Relaxed structures from a DFT study of interstitial O at the As core of the 90° Shockley partial in GaAs (F-43m)

They can include metastable forms and reference structures, such as a clean host or a free molecule. Learned potentials proposed many of the starting structures, and made any amorphous part.

The host after the guest has left (288 As and 288 Ga atoms), relaxed in r2SCAN:
576
Lattice="19.6274 -19.6999 0.0151 21.968 19.6999 -0.0305 0 0 16.0337" pbc="T T T"
As 20.425 -16.823 0.026
Ga 22.718 -15.997 0.022
As 15.675 -13.533 0.026
As 22.618 -13.541 0.016
Ga 17.999 -12.711 0.025
Ga 24.899 -12.684 0.006
As 10.989 -10.272 0.032
As 17.97 -10.251 0.018
As 24.869 -10.242 0.004
Ga 13.317 -9.42 0.009
Ga 20.29 -9.434 0.015
As 20.328 -6.975 0.014
As 27.181 -7.006 -0.001
Ga 29.481 -6.235 0.006
Ga 8.601 -6.115 0.021
Ga 15.707 -6.141 0.009
Ga 22.644 -6.15 0.01
As 8.508 -3.659 0.023
As 15.837 -3.685 0.004
As 22.77 -3.69 0.011
Ga 3.811 -2.857 0.019
Ga 18.197 -2.869 0.013
Ga 25.091 -2.862 0.003
As 18.542 -0.426 0.015
As 38.176 -0.434 -0.011
Ga 20.868 0.418 0.01
As 35.426 2.835 0.032
As 21.136 2.869 0.002
As 14.355 2.998 -0.005
Ga 16.636 3.746 0.003
Ga 23.463 3.707 0
Ga 37.749 3.71 0.012
As 30.604 6.111 0.013
As 16.708 6.181 0
As 23.579 6.163 -0.002
Ga 32.957 6.928 0.024
Ga 18.999 6.989 -0.008
Ga 25.907 6.982 0.001
As 12.125 9.408 -0.015
As 19.024 9.437 -0.018
As 25.947 9.443 -0.005
Ga 14.434 10.162 -0.01
Ga 21.319 10.269 -0.013
Ga 28.273 10.269 0.003
As 14.419 12.589 -0.003
As 21.282 12.726 -0.021
As 28.249 12.731 -0.008
Ga 23.584 13.554 -0.015
As 23.472 16.009 -0.022
Ga 31.801 -3.107 0.079
As 3.431 -0.411 0.095
Ga 1.08 0.418 0.051
Ga 7.911 0.399 0.066
Ga 30.587 3.63 0.054
Ga 13.882 0.616 0.277
As 32.273 -0.713 0.397
Ga 11.64 0.608 1.313
As 34.514 -0.784 1.419
Ga 12.182 -6.051 1.949
As 12.244 -3.57 1.859
Ga 35.07 -3.14 1.884
As 10.965 2.93 1.902
Ga 8.697 7.007 1.95
Ga 19.284 -15.985 2.033
As 19.17 -13.53 2.028
As 26.041 -13.506 1.995
Ga 14.472 -12.747 2.037
Ga 21.476 -12.712 2.02
As 14.47 -10.263 2.021
As 21.443 -10.256 2.017
As 28.294 -10.262 1.991
Ga 30.597 -9.514 2.002
Ga 9.821 -9.39 2.03
Ga 16.805 -9.43 2.025
Ga 23.744 -9.427 2.014
As 30.579 -7.086 2.009
As 16.847 -6.962 2.028
As 23.775 -6.974 2.013
As 9.832 -6.898 2.019
Ga 32.891 -6.41 2.032
Ga 26.077 -6.162 2.006
Ga 19.185 -6.148 2.021
As 5.029 -3.665 2.026
As 19.319 -3.689 2.027
As 26.179 -3.706 2.013
Ga 21.66 -2.853 2.018
Ga 28.484 -2.915 2.012
Ga 14.686 -2.812 1.985
As 28.764 -0.461 1.994
As 22.006 -0.407 2.01
Ga 17.495 0.407 2.037
Ga 24.379 0.426 1.985
Ga 39.204 0.452 2.036
As 4.237 2.874 2.009
As 17.712 2.865 2.005
As 24.628 2.878 1.994
Ga 20.012 3.698 2.005
Ga 26.99 3.678 1.994
Ga 6.491 3.754 1.968
Ga 13.207 3.816 1.972
As 34.122 6.024 2.028
As 27.084 6.148 1.996
As 13.267 6.236 2
As 20.125 6.153 1.996
Ga 15.572 6.974 2.005
Ga 22.432 6.989 1.999
Ga 29.43 6.96 2.018
As 15.582 9.41 2.006
As 22.473 9.447 1.992
As 29.461 9.444 2.003
Ga 17.872 10.224 1.988
Ga 24.787 10.277 1.996
As 17.845 12.675 1.96
As 24.764 12.737 1.989
Ga 20.125 13.529 1.985
Ga 27.083 13.575 1.999
As 20.009 15.984 1.975
Ga 22.288 16.831 1.981
As 21.912 19.282 2.015
As 16.97 -16.796 2.051
As 32.855 -4.008 2.061
Ga 7.351 -2.789 2.067
As 15.207 -0.402 2.064
Ga 4.653 0.427 2.072
As 31.689 2.776 2.094
Ga 34.189 3.478 2.135
As 7.035 -0.337 2.209
Ga 31.031 0.382 2.207
As 33.996 0.367 3.475
As 11.754 -0.363 3.64
As 36.292 -3.761 3.909
Ga 11.194 -2.751 3.918
Ga 9.857 3.802 3.93
As 9.845 6.234 3.945
As 20.445 -16.817 4.036
Ga 22.736 -15.988 4.032
As 15.702 -13.498 4.04
As 22.624 -13.535 4.024
Ga 18.021 -12.688 4.033
Ga 24.914 -12.709 4.015
As 10.981 -10.261 4.029
As 24.875 -10.258 4.015
As 17.986 -10.237 4.025
Ga 27.17 -9.452 4.003
Ga 13.304 -9.388 4.014
Ga 20.304 -9.424 4.022
As 20.342 -6.969 4.02
As 27.177 -7.01 4.013
As 13.326 -6.899 3.99
Ga 29.474 -6.251 4.015
Ga 15.682 -6.11 4.028
Ga 22.656 -6.138 4.018
Ga 8.677 -6 4.029
As 29.508 -3.812 4.029
As 22.788 -3.683 4.019
As 15.78 -3.644 4.036
As 8.703 -3.493 4.035
Ga 3.795 -2.872 4.019
Ga 18.162 -2.851 4.023
Ga 25.107 -2.851 4.024
As 3.452 -0.418 4.021
As 25.442 -0.405 4.032
Ga 1.137 0.428 4.001
Ga 20.863 0.421 4.026
As 14.281 2.866 3.959
As 21.147 2.872 4.004
As 28.123 2.872 4.03
As 7.573 3 3.997
Ga 16.576 3.676 4.002
Ga 23.476 3.708 4
As 16.681 6.131 4.006
As 30.587 6.125 4.039
As 23.592 6.169 3.997
Ga 32.939 6.946 4.002
Ga 12.136 7.014 4.002
Ga 18.98 6.953 3.999
Ga 25.921 6.995 3.998
As 12.13 9.443 4.002
As 19.016 9.406 3.989
As 25.969 9.465 3.995
Ga 14.443 10.181 4.022
Ga 21.313 10.247 3.995
Ga 28.301 10.307 4.003
As 14.426 12.615 4.037
As 21.281 12.703 3.986
As 28.309 12.791 3.997
Ga 16.702 13.448 3.967
Ga 23.582 13.536 3.99
As 23.466 15.989 3.98
Ga 18.925 16.84 4.004
Ga 31.806 -3.143 4.059
As 18.517 -0.408 4.078
As 38.139 -0.437 4.067
Ga 14.052 0.392 4.052
Ga 27.784 0.434 4.053
Ga 30.513 3.649 4.077
Ga 37.823 3.763 4.054
As 31.979 -0.729 4.177
As 35.557 2.85 4.166
Ga 8.074 0.611 4.295
Ga 35.93 0.369 4.948
Ga 10.311 0.599 5.334
As 10.939 2.924 5.911
As 19.176 -13.53 6.037
As 26.048 -13.496 6.032
Ga 14.479 -12.72 6.035
Ga 21.481 -12.709 6.032
As 21.446 -10.251 6.027
As 14.472 -10.246 6.017
As 28.315 -10.247 6.003
Ga 30.617 -9.471 6.019
Ga 9.816 -9.391 6.032
Ga 16.808 -9.43 6.026
Ga 23.748 -9.418 6.017
As 16.851 -6.968 6.018
As 23.782 -6.963 6.022
As 30.611 -7.031 6.026
As 9.829 -6.9 6.032
Ga 19.186 -6.154 6.02
Ga 12.176 -6.052 6.013
Ga 26.089 -6.146 6.02
As 5.006 -3.696 6.017
As 19.315 -3.699 6.014
As 26.206 -3.687 6.029
As 12.229 -3.565 6.011
Ga 35.183 -3.386 5.982
Ga 21.65 -2.863 6.014
Ga 28.517 -2.87 6.041
Ga 7.313 -2.809 6.018
As 21.971 -0.415 6.018
Ga 24.283 0.444 6.003
Ga 39.385 0.397 6.003
As 4.238 2.882 6.025
As 17.691 2.859 6.011
As 24.6 2.89 6.014
Ga 13.23 3.709 5.973
Ga 20.007 3.683 6.005
Ga 26.95 3.719 6.022
Ga 6.502 3.761 6.026
As 20.122 6.143 6.004
As 34.101 6.138 6.027
As 13.256 6.159 5.989
As 27.066 6.177 6.014
Ga 15.555 6.947 6.011
Ga 8.712 7.01 5.965
Ga 22.433 6.976 6.003
Ga 29.414 6.98 6.033
As 15.579 9.391 6.022
As 22.471 9.434 5.999
As 29.453 9.457 6.016
Ga 17.874 10.207 5.991
Ga 24.786 10.261 6.001
As 17.854 12.658 5.974
As 24.757 12.719 5.994
Ga 20.14 13.51 5.996
Ga 27.073 13.551 5.996
As 20.045 15.962 5.992
Ga 22.326 16.824 5.996
As 22.075 19.283 6.011
As 17.012 -16.838 6.063
Ga 19.302 -15.987 6.055
Ga 32.918 -6.3 6.063
As 32.87 -3.831 6.124
Ga 14.641 -2.783 6.062
As 6.756 -0.4 6.1
As 28.937 -0.429 6.074
Ga 4.478 0.419 6.062
Ga 17.32 0.414 6.076
As 31.75 2.82 6.084
Ga 34.197 3.669 6.059
As 14.927 -0.333 6.202
Ga 31.35 0.389 6.282
Ga 35.934 0.384 7.482
As 10.199 -0.387 7.643
Ga 10.818 -2.774 7.919
Ga 9.872 3.771 7.931
Ga 22.741 -15.988 8.046
As 15.67 -13.544 8.035
As 22.631 -13.532 8.035
Ga 17.994 -12.714 8.036
Ga 24.911 -12.673 8.024
As 17.966 -10.253 8.033
As 10.971 -10.245 8.046
As 24.882 -10.23 8.022
Ga 13.308 -9.416 8.023
Ga 20.287 -9.434 8.029
Ga 27.183 -9.433 8.007
As 20.323 -6.976 8.029
As 27.202 -6.986 8.019
As 13.353 -6.943 7.998
Ga 29.504 -6.212 8.034
Ga 8.599 -6.113 8.038
Ga 15.702 -6.141 8.024
Ga 22.639 -6.148 8.024
As 29.56 -3.763 8.042
As 36.317 -3.834 8.026
As 8.507 -3.657 8.04
As 15.829 -3.686 8.018
As 22.757 -3.692 8.024
Ga 3.829 -2.864 8.04
Ga 18.188 -2.872 8.022
Ga 25.07 -2.853 8.014
As 18.527 -0.428 8.021
As 25.364 -0.403 8.008
As 38.24 -0.427 7.992
Ga 20.844 0.421 8.008
Ga 27.684 0.442 7.969
As 35.412 2.799 8.015
As 7.629 2.881 8.007
As 21.132 2.869 8.016
As 28.104 2.873 8.023
As 14.356 2.996 8.01
Ga 16.639 3.741 8.016
Ga 23.458 3.71 8.019
Ga 37.731 3.695 8.005
As 30.573 6.12 8.044
As 9.841 6.207 7.964
As 16.712 6.176 8.015
As 23.578 6.166 8.015
Ga 12.138 6.978 7.989
Ga 19.004 6.984 8.008
Ga 25.905 6.987 8.023
Ga 32.914 6.968 8.028
As 12.134 9.413 7.994
As 19.029 9.432 8.004
As 25.945 9.446 8.014
Ga 14.433 10.191 8.024
Ga 21.327 10.256 8.006
Ga 28.273 10.267 8.024
As 21.296 12.71 8.003
As 28.249 12.731 8.011
Ga 16.718 13.405 7.993
Ga 23.598 13.543 8.004
As 23.493 15.995 8.004
Ga 18.925 16.832 7.985
As 20.457 -16.821 8.056
As 3.49 -0.412 8.119
Ga 1.167 0.425 8.079
Ga 7.91 0.4 8.083
Ga 30.509 3.637 8.07
As 14.419 12.636 8.056
Ga 31.841 -3 8.2
Ga 13.885 0.614 8.291
As 32.317 -0.611 8.508
Ga 11.642 0.608 9.327
As 34.713 -0.57 9.431
As 12.241 -3.568 9.877
Ga 35.074 -2.966 9.942
As 10.967 2.93 9.917
As 16.976 -16.814 10.033
Ga 19.283 -15.982 10.044
As 19.168 -13.531 10.037
As 26.048 -13.502 10.012
Ga 14.461 -12.753 10.037
Ga 21.475 -12.713 10.034
As 14.462 -10.268 10.032
As 21.438 -10.259 10.03
As 28.308 -10.255 10.006
Ga 30.619 -9.512 10.013
Ga 16.797 -9.437 10.038
Ga 23.739 -9.431 10.028
As 30.613 -7.084 10.017
As 16.838 -6.969 10.042
As 23.766 -6.979 10.026
As 9.829 -6.893 10.041
Ga 19.174 -6.155 10.035
Ga 26.069 -6.169 10.02
Ga 12.18 -6.05 9.968
As 19.299 -3.696 10.041
As 26.154 -3.714 10.016
Ga 21.632 -2.858 10.027
Ga 28.45 -2.911 10.026
Ga 14.684 -2.812 10.003
As 28.699 -0.455 9.969
As 21.918 -0.407 10.034
Ga 24.247 0.442 10.009
Ga 39.296 0.439 9.997
As 4.247 2.874 10.035
As 17.712 2.86 10.021
As 24.603 2.885 10.027
Ga 34.13 3.562 10.01
Ga 20.012 3.693 10.024
Ga 26.968 3.699 10.041
Ga 6.498 3.757 9.989
Ga 13.21 3.815 9.988
As 20.128 6.148 10.014
As 34.088 6.068 10.01
As 13.269 6.235 10.015
As 27.069 6.162 10.032
Ga 8.705 7.012 9.965
Ga 15.575 6.97 10.018
Ga 22.434 6.986 10.021
As 15.587 9.406 10.022
As 22.476 9.444 10.015
As 29.457 9.442 10.032
Ga 17.878 10.219 10.013
Ga 24.789 10.276 10.019
As 17.855 12.668 10.014
As 24.768 12.735 10.014
Ga 20.135 13.522 10.003
Ga 27.087 13.573 10.021
As 20.028 15.974 9.997
Ga 22.305 16.822 10.003
As 21.979 19.276 10.014
Ga 9.813 -9.383 10.055
Ga 32.897 -6.303 10.096
As 5.035 -3.667 10.053
Ga 7.355 -2.791 10.09
As 15.206 -0.403 10.083
Ga 4.669 0.428 10.107
Ga 17.495 0.404 10.054
As 31.673 2.76 10.097
Ga 29.42 6.957 10.055
As 32.859 -3.869 10.19
As 7.046 -0.337 10.235
Ga 30.98 0.374 10.32
As 11.753 -0.361 11.659
Ga 35.715 0.409 11.715
Ga 11.195 -2.75 11.938
As 38.096 -0.423 11.925
Ga 9.859 3.799 11.948
As 20.433 -16.822 12.05
As 15.67 -13.548 12.038
As 22.615 -13.544 12.04
Ga 17.994 -12.722 12.039
Ga 24.906 -12.723 12.03
As 10.98 -10.266 12.047
As 17.968 -10.263 12.037
As 24.862 -10.277 12.029
Ga 27.156 -9.481 12.015
Ga 13.304 -9.393 12.029
Ga 20.287 -9.443 12.034
As 20.324 -6.986 12.033
As 27.152 -7.048 12.02
As 13.324 -6.903 12.007
Ga 29.459 -6.339 12.016
Ga 22.635 -6.154 12.028
Ga 15.68 -6.113 12.046
As 29.446 -3.926 11.998
As 22.75 -3.699 12.026
As 36.226 -3.74 11.965
Ga 3.793 -2.87 12.043
Ga 18.157 -2.854 12.045
Ga 25.059 -2.87 12.017
As 25.325 -0.417 12.016
Ga 1.123 0.425 12.034
Ga 27.629 0.403 11.96
As 28.128 2.832 12.046
As 35.406 2.845 11.993
As 14.281 2.866 11.977
As 21.138 2.872 12.031
As 7.577 2.998 12.017
Ga 16.577 3.67 12.019
Ga 23.465 3.714 12.03
Ga 37.745 3.693 11.998
As 16.683 6.123 12.018
As 9.846 6.231 11.961
As 23.587 6.173 12.026
Ga 18.981 6.947 12.017
Ga 32.935 6.938 12.026
Ga 12.136 7.01 12.018
Ga 25.916 7.004 12.03
As 12.13 9.437 12.019
As 19.02 9.399 12.01
As 25.967 9.471 12.024
Ga 14.442 10.178 12.029
Ga 21.313 10.25 12.016
Ga 28.301 10.31 12.028
As 14.431 12.607 12.049
As 21.281 12.706 12.01
As 28.31 12.792 12.021
Ga 16.682 13.5 11.993
Ga 23.58 13.538 12.013
As 23.466 15.991 12.01
Ga 18.853 16.828 11.975
Ga 22.728 -15.994 12.05
Ga 8.679 -6.001 12.054
As 15.776 -3.647 12.055
As 8.705 -3.493 12.059
As 3.443 -0.417 12.051
As 18.5 -0.41 12.109
Ga 14.052 0.392 12.071
Ga 20.836 0.422 12.067
Ga 30.555 3.603 12.107
As 30.589 6.093 12.072
Ga 31.659 -3.055 12.185
Ga 8.073 0.61 12.322
As 31.133 -0.652 12.633
Ga 10.31 0.598 13.357
As 28.88 -0.62 13.79
As 34.792 -0.464 13.792
As 10.94 2.922 13.93
As 19.155 -13.542 14.049
As 26.04 -13.505 14.048
Ga 14.506 -12.709 14.045
Ga 21.464 -12.725 14.046
As 21.427 -10.269 14.042
As 28.304 -10.265 14.019
As 14.484 -10.24 14.032
Ga 30.606 -9.493 14.039
Ga 16.815 -9.427 14.041
Ga 23.728 -9.445 14.031
As 30.597 -7.064 14.04
As 16.855 -6.967 14.035
As 23.751 -6.994 14.033
Ga 19.188 -6.154 14.038
Ga 26.054 -6.201 14.026
Ga 12.178 -6.056 14.032
As 26.117 -3.753 14.024
As 5.003 -3.693 14.039
As 19.317 -3.699 14.036
As 12.232 -3.568 14.03
Ga 28.413 -3.021 13.98
Ga 21.651 -2.864 14.037
Ga 35.07 -2.932 13.959
Ga 7.31 -2.807 14.04
As 21.975 -0.417 14.049
Ga 24.288 0.442 14.035
Ga 39.225 0.423 13.98
As 4.23 2.878 14.042
As 17.687 2.859 14.034
As 24.61 2.887 14.033
Ga 13.229 3.709 13.991
Ga 20.001 3.683 14.03
Ga 26.967 3.704 14.023
Ga 6.496 3.755 14.044
As 20.119 6.143 14.026
As 34.153 6.141 14.029
As 13.254 6.159 14.008
As 27.074 6.165 14.033
Ga 15.556 6.938 14.02
Ga 8.705 6.997 13.982
Ga 22.427 6.98 14.026
As 15.582 9.376 14.024
As 22.468 9.439 14.021
As 29.458 9.452 14.035
Ga 17.869 10.211 14.001
Ga 24.782 10.267 14.024
As 17.846 12.66 13.976
As 24.753 12.725 14.018
Ga 20.12 13.534 14.005
Ga 27.069 13.555 14.016
As 20.004 15.993 13.99
Ga 22.288 16.833 14.005
As 21.957 19.29 14.002
As 16.946 -16.822 14.05
Ga 19.264 -15.998 14.052
Ga 9.824 -9.404 14.057
As 9.833 -6.909 14.053
Ga 32.898 -6.32 14.054
As 32.872 -3.893 14.092
Ga 14.642 -2.784 14.083
As 6.746 -0.399 14.125
Ga 4.463 0.416 14.091
Ga 17.317 0.414 14.107
As 31.891 2.817 14.118
Ga 34.22 3.676 14.051
Ga 29.422 6.975 14.052
As 14.925 -0.334 14.226
Ga 32.544 0.426 14.263
As 10.2 -0.389 15.663
Ga 35.899 0.44 15.792
As 36.248 -3.825 15.925
Ga 10.819 -2.776 15.937
Ga 27.878 0.428 15.949
Ga 9.87 3.769 15.948
Ga 27.17 -9.449 16.022
As 13.358 -6.946 16.015
As 29.502 -3.789 16.025
As 25.499 -0.418 15.969
As 7.627 2.879 16.024
As 28.179 2.865 16.001
As 9.835 6.203 15.982
Ga 12.132 6.976 16.009
Ga 16.694 13.433 15.97
Ga 18.852 16.804 16
